A vacancy of O in alpha-Al2O3 (R-3c) (charge +1, spin 1/2, about C2 symmetry) was studied in HSE, where its sum of Al atomic spin populations equals 0.67 electrons and its sum of O atomic spin populations equals 0.33 electrons.

A nitrogen-on-aluminum antisite (NAl) in aluminum nitride (spin-1/2 center with charge -1, near-Cs symmetry) was studied in PBEsol on HSE06 geometries, where its sum of Al atomic spin populations equals 0.10 electrons and its sum of N atomic spin populations equals 0.90 electrons.